Computed values

* a-InGaZnO4 at a low density of 4.75 g/cm³, O atom (bonded to 2 Ga and 1 Zn; 2.39 Å from the defect) at an O vacancy (charge +2; the missing O was bonded to 1 In and 2 Ga; nearest metals Ga at 1.9 Å, Ga at 2.0 Å, In at 2.4 Å, Ga at 3.3 Å and Ga at 3.5 Å): LAK on r2SCAN geometries (remark: such values missed their lab check; a learned potential made the glass; the sign means little, as η is near 1) NQCC C_Q for ¹⁷O -4.61 MHz